Simulation summary

Calculations on the VRhZn(101) surface (space group #129) (outermost layer VZn, subsurface 2 Rh) with r2SCAN yield an isotropic surface stress f (tensile positive) of 3.1 N/m.
With r2SCAN with HSE06 band edges, we obtain for an iodine antisite on the nitrogen site in Mg8B5N10I (space group #74) (on the 16j site with fractional coordinates 0.14, 0.12, 0.1) (remark: further charges may be stable) a zero-phonon line for electron capture in charge state +2 of 2.63 eV, a Franck-Condon shift dFC for capture of an electron by a center of charge +2 of 1.96 eV, an average phonon energy for electron capture in charge state +2 of 49 meV and a classical energy barrier to non-radiative electron capture by the defect in charge state +2 of 0.06 eV.
Calculations on the (021) surface of CoPt3O6 (space group Cmmm) (ending in 2 O over O) with r2SCAN+U yield an atom-projected moment m of the Co atoms closest to the surface of 2.62 μ_B.
With HSE06, we obtain for the FeRuO4(11-1) surface (space group #14) (outermost layer 0.75 O (out of O), subsurface FeRuO2, from the bulk band edges) an ionization potential of 7.5 eV.